Simulation summary

Nb8Mn (space group I4/mmm, no. 139) by HSE => formation energy 0.17 eV per atom